Simulation summary

With derived from HSE06, and from a hydrogen-like model (on r2SCAN's band mass), and from the study of a defect (r2SCAN, against HSE06's band edges), we obtain for Ga on Si's site in Be2Al5Si2As9 (C2) a formation energy of ionized Ga at the VBM of -0.57 eV.
With derived from HSE06, and from a hydrogen-like model (on r2SCAN's band mass), and from the study of a defect (r2SCAN, against HSE06's band edges), we obtain for a Ga-on-Si substitution (Ga_Si) in Be3Al2Si3As8 (P-4) a formation energy of ionized Ga at the VBM of 0.23 eV.